- monoclinic Zn$_7$MgSSe$_7$ (#8), copper replacing zinc (site 5 of 5), x_Cu = 14.3%: B1WC theoretical maximum bandgap in the neighbourhood of the Fermi energy 1.816 eV, theoretical ε(lowest unoccupied) − ε(highest occupied) 0.000 eV
- CdVI$_4$, neutral vacancy on the vanadium sublattice in a sheet, supercell of 36 atoms: DFT-HSE06 (remark: doubtful) theoretical maximum bandgap in the neighbourhood of the Fermi energy 1.344 eV
- ZnP2 (Pna21): DSH theoretical maximum bandgap in the neighbourhood of the Fermi energy 2.121 eV, theoretical ε(lowest unoccupied) − ε(highest occupied) 2.121 eV [measured: ZnP2 (black modification (type 2)): band gap = 1.6 eV (single crystal, 2 K, from C exciton series, E parallel to c)]
- LaBi2O4I (P4/mmm): TASK theoretical maximum bandgap in the neighbourhood of the Fermi energy 2.287 eV, theoretical ε(lowest unoccupied) − ε(highest occupied) 2.287 eV
- orthorhombic ordered In$_{0.625}$Al$_{0.375}$As (#16), neutral aluminum-on-indium antisite (site 3 of 4), supercell of 32 atoms: GW (G₀W₀@PBE) theoretical maximum bandgap in the neighbourhood of the Fermi energy 1.134 eV, theoretical ε(lowest unoccupied) − ε(highest occupied) 1.134 eV
- triclinic Ga$_4$In$_3$As$_7$ (#1): DFT-r2SCAN theoretical maximum bandgap in the neighbourhood of the Fermi energy 0.374 eV, theoretical ε(lowest unoccupied) − ε(highest occupied) 0.374 eV
- triclinic Hg$_3$Cd$_5$Se$_6$Te$_2$ (#1), neutral vacancy on the tellurium sublattice (next to 2 Cd and 2 Hg), supercell of 32 atoms: HLE16 theoretical maximum bandgap in the neighbourhood of the Fermi energy 1.280 eV, theoretical ε(lowest unoccupied) − ε(highest occupied) 1.280 eV
- MgAg2SiSSe3 (Cm), Au substituting for Ag, 1 in 8: DD-RSH-CAM theoretical maximum bandgap in the neighbourhood of the Fermi energy 2.394 eV, theoretical ε(lowest unoccupied) − ε(highest occupied) 2.394 eV